{"compound": "VMo3Te8", "space_group": "Imm2, #44", "method": "r2SCAN+rVV10", "volume [Å³ per atom]": 25.6}
{"compound": "Hf2SnSiO8", "space_group": "Imm2", "method": "r2SCAN meta-GGA", "volume [Å³ per atom]": 11.2}
{"compound": "InNiMg5", "space_group": "P4/mmm, #123", "system": "biaxial ε_∥ = +1.5%, (001) plane", "method": "PET-OMat-S (machine-learned potential)", "volume [Å³ per atom]": 21.0}
{"compound": "Sn7S2Se2Te3", "space_group": "C2/m, #12", "method": "r2SCAN meta-GGA", "volume [Å³ per atom]": 28.7}